Simulation summary

At the harmonic transition-state theory on rev-vdW-DF2 level, the reaction Sc(acac)3* → Sc(CH3C(O)CHC(CH2)O)(acac)2* + H* on Al/Sc-terminated Al3Sc(111) (acac: acetylacetonate) (remark: this method missed its lab check on barriers) shows a log10 of the forward rate constant in s⁻¹ (200 °C) of 5.9, a log10 of the forward rate constant in s⁻¹ (300 °C) of 6.9, a log10 of the forward rate constant in s⁻¹ (400 °C) of 7.6, a log10 of the backward rate constant in s⁻¹ (300 °C, per site at unit coverages) of 4.9 and a log10 of the reaction probability per collision from the gas (300 °C) of 0.0. At the harmonic transition-state theory on rev-vdW-DF2 level, RuF₅(a) + Si(CH₃)₃(a) → RuF₄(a) + SiF(CH₃)₃(a) on a Ru(0001) surface (remark: this method missed its lab check on barriers; a lower minimum lies just before the saddle; further bonds break past the saddle) shows a log10 of the forward rate constant in s⁻¹ (200 °C, per site at unit coverages) of 7.6, a log10 of the forward rate constant in s⁻¹ (300 °C, per site at unit coverages) of 8.5 and a log10 of the forward rate constant in s⁻¹ (400 °C, per site at unit coverages) of 9.2. According to harmonic transition-state theory on optB88-vdW//rev-vdW-DF2, the reaction CH2NH2* → CH2* + NH2* on N/Ti-terminated TiN(100) (remark: the same calculation in rev-vdW-DF2 missed its lab check on barriers) has a log10 of the forward rate constant in s⁻¹ (200 °C) of -0.1, a log10 of the forward rate constant in s⁻¹ (300 °C) of 2.4, a log10 of the forward rate constant in s⁻¹ (400 °C) of 4.2 and a log10 of the backward rate constant in s⁻¹ (300 °C, per site at unit coverages) of 7.3. At the harmonic transition-state theory on r²SCAN+rVV10//rev-vdW-DF2 level, splitting of Co(CO)2* into Co(CO)* + CO* on the mixed aluminum/cobalt-terminated CoAl(110) surface (remark: the same calculation in rev-vdW-DF2 missed its lab check on barriers; the energy of spin polarization is rev-vdW-DF2's; the slab's lower magnetic state isn't used) shows a log10 of the forward rate constant in s⁻¹ (200 °C) of 7.9, a log10 of the forward rate constant in s⁻¹ (300 °C) of 8.8, a log10 of the forward rate constant in s⁻¹ (400 °C) of 9.4 and a log10 of the backward rate constant in s⁻¹ (300 °C, per site at unit coverages) of 9.3. At the harmonic transition-state theory on rev-vdW-DF2 level, the reaction CHCHCHCHC* → CHCHCHC* + CH* on Al/Ir-terminated IrAl(110) (remark: this method missed its lab check on barriers) shows a log10 of the forward rate constant in s⁻¹ (200 °C) of 1.9, a log10 of the forward rate constant in s⁻¹ (300 °C) of 3.9, a log10 of the forward rate constant in s⁻¹ (400 °C) of 5.4 and a log10 of the backward rate constant in s⁻¹ (300 °C, per site at unit coverages) of 4.8. According to harmonic transition-state theory on rev-vdW-DF2, NH3* → NH2* + H* on Ir(111) already carrying 7.8 × 10¹⁴ F adatoms/cm² (1.03 nm² cell) (remark: this method missed its lab check on clean surfaces' barriers) has a log10 of the forward rate constant in s⁻¹ (200 °C) of -6.9, a log10 of the forward rate constant in s⁻¹ (300 °C) of -3.3, a log10 of the forward rate constant in s⁻¹ (400 °C) of -0.8 and a log10 of the backward rate constant in s⁻¹ (300 °C, per site at unit coverages) of 6.1. According to harmonic transition-state theory on optB88-vdW//rev-vdW-DF2, the reaction SiHBr* → SiH* + Br* on Si-terminated tetragonal WSi2(112) (remark: the same calculation in rev-vdW-DF2 missed its lab check on barriers; the surface itself rearranges) has a log10 of the forward rate constant in s⁻¹ (200 °C) of 10.7, a log10 of the forward rate constant in s⁻¹ (300 °C) of 11.0 and a log10 of the forward rate constant in s⁻¹ (400 °C) of 11.2. According to harmonic transition-state theory on r²SCAN+rVV10//rev-vdW-DF2, the surface reaction CH3NC(CH3)NCH_ads → CH3NC(CH3)NC_ads + H_ads on single-crystal Ni(111) (remark: the same calculation in rev-vdW-DF2 missed its lab check on barriers) has a log10 of the forward rate constant in s⁻¹ (200 °C) of 7.6, a log10 of the forward rate constant in s⁻¹ (300 °C) of 8.6, a log10 of the forward rate constant in s⁻¹ (400 °C) of 9.3 and a log10 of the backward rate constant in s⁻¹ (300 °C, per site at unit coverages) of 5.9.